DFT results

With rVV10, we obtain for Cu2ZrCl6 in R-3 an incompressibility of 21 GPa.

With SevenNet-0 (machine-learned potential), we obtain for Ti$_2$NbCu in #225 an incompressibility of 133 GPa.

With PBEsol, we obtain for BaSr$_3$In$_4$N$_4$ in #107 an incompressibility of 62 GPa.

With MACE-MPA-0 (machine-learned potential), we obtain for Sc$_4$IrPd$_3$ in #123 an incompressibility of 114 GPa.

Calculations on SrIn$_2$Se$_4$ in #97 with PBEsol yield an incompressibility of 31 GPa.

With r2SCAN, we obtain for BaCaMg2 in P4/mmm an incompressibility of 20 GPa.

Calculations on MgTiAuAg in F-43m with PET-MAD-S 1.6 (machine-learned potential) yield an incompressibility of 92 GPa.

With PBEsol, we obtain for TiSi$_2$Se$_6$ in #162 an incompressibility of 86 GPa.